Simulation summary

VMoTe₄ (P6̄m2) was studied in PBE, where its net spin moment equals 0.16 μ_B/atom.

InAl2AsSb2 (Cm) was studied in WC, where its electron band mass equals 0.06 m_0.

Within PBEsol, wurtzite CdTe (P63mc) (-0.5% biaxial strain in the (0001) plane) is found to have a ΔE vs. the undeformed cell of 0.521 meV atom⁻¹ and an average of the two in-plane principal stresses (tension taken as positive) of -0.373 GPa.

ordered GaTe₀.₅Se₀.₂₅S₀.₂₅ (P3m1) was studied in optB86b-vdW (remark: doubtful: the gap is so narrow that the bands may be inverted), where its electron band mass equals 0.12 m_0.

Within revPBE+D3(BJ), Al5BN6 (R3) is found to have a calculated energy band gap of 4.41 eV.

ordered PbHf₀.₅Ti₀.₅O₃ (P4/mmm) (input structure in space group P4/mmm) was studied in r2SCAN, where its lattice constant a equals 4.049 Å, its c equals 8.017 Å, its crystal density equals 9.310 g/cc, its average nearest-neighbour interatomic distance equals 2.145 Å and its d_min(Pb–any atom) equals 2.784 Å.

Within revPBE, Al₂CuNi (P2/m) is found to have a DOS within ~0.2 eV of EF of 0.359 states/eV per atom and an average Fermi velocity of 6.734 10⁵ m/s.

ordered Ge₁.₅Si₁.₅N₄ (R3) was studied in HSE06@PBE, where its calculated minimum direct band gap equals 4.533 eV.

AlGa₂N₃ (P6₃mc) was studied in PBEsol, where its cell volume per atom equals 11.2 Å³/atom.

Al₂AsBi (P4̄m2) was studied in r2SCAN (remark: doubtful), where its average high-frequency dielectric constant equals 11.29 and its directionally averaged long-wavelength refractive index equals 3.359.

Al₃Sc₂BN₆ (P3m1) was studied in HSE06, where its calculated energy band gap equals 3.44 eV.

Within HSE06, rhombohedral barium titanium oxide (under biaxial strain of -1.5% in the (0001) plane) is found to have a calculated energy band gap of 3.96 eV. Measurements on BaTiO3 (P4mm) find a band gap of 3.3 eV (n-type).

Within PET-OMAD-S (machine-learned potential), SnGaY (P6̄2m) is found to have a lowest Γ-point phonon frequency excluding acoustic modes (imaginary reported as negative) of 43.25 cm^-1.

rock-salt YS (Fm-3m) was studied in LDA, where its DOS within ~0.2 eV of EF equals 0.437 states/eV per atom and its average Fermi velocity equals 9.048 10⁵ m/s.

LuLaTl₂S₄ (C2/m) (constrained to the Cs₂LaLuS₄ lattice) was studied in r2SCAN, where its calculated energy band gap equals 2.29 eV.

Within rigid-ion Morse (force field), ordered SrZr₀.₅Ti₀.₅O₃ (I4/m) (strained +3.6% in shear between [100] and [001]) is found to have a ΔE vs. the undeformed cell of 4.850 meV atom⁻¹ and a shearing stress of 3.343 GPa.

Within PBEsol, NiMn₃F₈ (P4̄2m) is found to have a lattice constant a of 5.140 Å, a c of 5.194 Å, a crystal density of 4.543 g/cc and an average nearest-neighbour interatomic distance of 2.032 Å.

Within r2SCAN, GaAl6NAs6 (Cm) is found to have a calculated minimum direct band gap of 1.098 eV.

Within LAK, MoCaO₃ (Pm3̄m) (external pressure of 20 GPa) is found to have a DOS within ~0.2 eV of EF of 0.329 states/eV per atom.

Within PBEsol, ordered Cd₀.₅Zn₀.₅S (P3m1) is found to have an electron band mass of 0.13 m_0.

Within TPSS, hexagonal chromium disilicide is found to have a lowest Γ-point phonon frequency excluding acoustic modes (imaginary reported as negative) of 205.7 cm^-1.

TlSbO₃ (R3̄) was studied in MACE-MPA-0 (machine-learned potential) (remark: doubtful: it relaxed to a cell whose proportions differ from the given one's by over 8%), where its formation enthalpy equals -1.47 eV atom⁻¹.

Al₄Ni₃ (C2/m) (-2% strain applied along the [010] axis) was studied in PBEsol, where its lattice constant a equals 11.35 Å, its cell parameter along the b axis equals 3.764 Å, its c equals 4.787 Å, its crystal density equals 4.835 g/cc, its average nearest-neighbour interatomic distance equals 2.385 Å and its minimum first-shell coordination distance d_min of Ni equals 2.374 Å.

LiSiVO₅ (P2₁/m) was studied in PBE+U, where its net spin moment equals 0.00 μ_B/atom.